Calculated properties

Calculations on the transition state of the gas-phase ligand exchange MoH2(EtCp)2 + AlH3 → MoH3(EtCp) + AlH2(EtCp) (2-step reaction in the singlet state, step 2) with ωB97X-D3(BJ) yield a Al-C distance (bond that the reaction forms) of 1.97 Å and a Al-C Mayer bond order (bond that the reaction forms) of 0.97.
Calculations on the transition state of the gas-phase protolysis Al(CH3CH(CH3)O)(CH3)(OH) + H2O → Al(CH3CH(CH3)O)(OH)2 + CH4 (singlet PES) with ωB97X-D3(BJ) yield a Al-C distance (breaking bond) of 2.11 Å, a Al-C Mayer bond order (breaking bond) of 0.69, a H-O distance (breaking bond) of 1.19 Å, a H-O Mayer bond order (breaking bond) of 0.49, a Al-O distance (forming bond) of 1.86 Å and a Al-O Mayer bond order (forming bond) of 0.69.
With ωB97X-D3(BJ), we obtain for the gas-phase exchange Al(C2H5)2(CH3) + Al(CH3)3 = 2 Al(C2H5)(CH3)2 a Al-C distance (new bond in the product) of 1.96 Å and a Hirshfeld charge on the Al in the product of 0.58 e.
With ωB97X-D3(BJ), we obtain for the gas-phase insertion pathway from AlH(CH3)2 + GeH2 to AlH(GeH2CH3)(CH3) a Al-C distance (broken bond, in the product) of 3.70 Å, a Al-C Mayer bond order (broken bond, in the product) of 0.00, a Al-Ge distance (new bond in the product) of 2.46 Å, a Al-Ge Mayer bond order (new bond in the product) of 0.92, a Ge-C distance (new bond in the product) of 1.96 Å and a Ge-C Mayer bond order (new bond in the product) of 1.06.
With ωB97X-D3(BJ), we obtain for the transition state of the gas-phase ligand exchange PtH(CH3)(cod) + AlH3 → PtH2(cod) + AlH2(CH3) (singlet path, step 1 of 2; cod: 1,5-cyclooctadiene) a Al-C distance (bond that the reaction forms) of 2.40 Å and a Al-C Mayer bond order (bond that the reaction forms) of 0.32.
With ωB97X-D3(BJ), we obtain for the gas-phase protolysis AlH(CH3)Cl + HCl → AlHCl2 + CH4 a Al-C distance (reacting bond in the first reactant) of 1.94 Å, a Al-C Mayer bond order (reacting bond in the first reactant) of 1.10, a Hirshfeld charge on the Al in the first reactant of 0.55 e, a H-Cl distance (reacting bond in the second reactant) of 1.28 Å and a H-Cl Mayer bond order (reacting bond in the second reactant) of 0.99.